Simulation summary

Formula, Symmetry, Case, Theory, Remark, Result
Cd2Hg2ZnSe5, Cm, on the lattice of Cd2Hg2ZnS5, Stillinger-Weber (force field), -, lowest zone-center optical phonon frequency (negative if imaginary) 53.83 cm^-1
Cu4Ti, I4/m, -, PET-MAD-S 1.6 (machine-learned potential), -, arithmetic mean of the Voigt and Reuss shear moduli 62.81 GPa; VRH-averaged elastic modulus E 164.9 GPa; c11 203.2 GPa; c12 111.4 GPa; c13 124.3 GPa; c33 190.6 GPa
HfGe, Cmcm, -, hybrid DFT (HSE06), doubtful, mean Fermi velocity ⟨vF⟩ 4.934 10⁵ m/s
CoSi2, I4/mcm, at 4.5 GPa, DFT (r2SCAN), -, relative volume change -2.184 %
CdAs2, I4122, -2.4% uniaxial strain parallel to [110], DFT-PBEsol, -, strain energy 3.004 meV per atom; σ_uniaxial (tensile > 0) -1.509 GPa
In2GaAl3Sb6, P31m, -, DFT-PBEsol, -, hole effective mass (harmonic mean over directions) 0.095 mₑ; arithmetic mean of the Voigt and Reuss shear moduli 25.74 GPa; VRH-averaged elastic modulus E 65.82 GPa; c11 87.69 GPa; c12 34.65 GPa
GaAg2BSSe3, P1, -, hybrid DFT (HSE06), -, computed lowest direct bandgap 2.195 eV
ordered CdS0.25Se0.25Te0.5, P3m1, -, r2SCAN+D3(BJ), -, atomic volume 30.5 Å3/atom